{"formula": "calcium gold zinc silicide CaAuZn2Si", "sg": "I4mm", "xc": "HSE06", "B_0 [GPa]": 77}
{"formula": "RbCsAg3AuSb2", "sg": "Cm", "xc": "PBEsol", "B_0 [GPa]": 26}
{"formula": "wolframite-type GaNbO4", "xc": "PBEsol", "B_0 [GPa]": 204}
{"formula": "ZrNbV2Ge2", "sg": "P4mm", "xc": "HSEsol", "B_0 [GPa]": 193}
{"formula": "Zn2Sn2Sb3P", "sg": "C2", "xc": "PBEsol", "B_0 [GPa]": 52}
{"formula": "GaAlB2As4", "sg": "Cm", "xc": "PET-MAD-S 1.6 (machine-learned potential)", "B_0 [GPa]": 93}
{"formula": "NiPSe", "sg": "Pmn21", "xc": "MACE-MPA-0 (machine-learned potential)", "B_0 [GPa]": 105}
{"formula": "BaSr2SnO", "sg": "P4/mmm", "xc": "PBEsol", "B_0 [GPa]": 46}
{"formula": "BeCd3TeS3", "sg": "R3m", "xc": "HSE12", "B_0 [GPa]": 61}
{"formula": "Sr2Br3Cl", "sg": "P-4m2", "xc": "PBEsol", "B_0 [GPa]": 33}
{"formula": "Pd4GeSi", "sg": "P4/mmm", "xc": "PBEsol", "B_0 [GPa]": 170}
{"formula": "barium gold indium germanide BaAuIn2Ge", "sg": "I4mm", "xc": "PBEsol", "B_0 [GPa]": 58}
{"formula": "SrMg2F6", "sg": "P-31m", "xc": "PET-MAD-S 1.6+D3(BJ) (machine-learned potential)", "B_0 [GPa]": 78}
{"formula": "yttrium zinc copper silicide YZnCuSi2", "sg": "I-4m2", "xc": "PET-OMAD-S (machine-learned potential)", "B_0 [GPa]": 103}
{"formula": "zinc scandium oxide ZnSc2O", "sg": "R3m", "xc": "PBEsol", "B_0 [GPa]": 103}
{"formula": "copper tin phosphide CuSnP2", "sg": "I-42d", "xc": "PBEsol", "B_0 [GPa]": 83}
{"formula": "cesium sodium antimonide CsNa2Sb", "sg": "Fm-3m", "xc": "PET-OMat-S (machine-learned potential)", "B_0 [GPa]": 17}
{"formula": "lanthanum platinum palladium silicide LaPt2PdSi2", "sg": "P-3m1", "xc": "MACE-MPA-0 (machine-learned potential)", "B_0 [GPa]": 131}
{"formula": "MgCdAg2Sc2Te6", "sg": "P1", "xc": "r2SCAN", "B_0 [GPa]": 40}
{"formula": "Co5AlIn2 intermetallic", "sg": "I4/mmm", "xc": "PBEsol", "B_0 [GPa]": 169}
{"formula": "LiSrCuCl5F", "sg": "P1", "xc": "SevenNet-0 (machine-learned potential)", "B_0 [GPa]": 24}
{"formula": "Hf2MoPd intermetallic", "sg": "P4/mmm", "xc": "PBEsol", "B_0 [GPa]": 170}
{"formula": "HfZr2Pd intermetallic", "sg": "P4/mmm", "xc": "PET-OMat-S (machine-learned potential)", "B_0 [GPa]": 113}
{"formula": "cadmium gallium hafnium oxide CdGa2HfO6", "sg": "P-3m1", "xc": "SevenNet-l3i5+D3(BJ) (machine-learned potential)", "B_0 [GPa]": 165}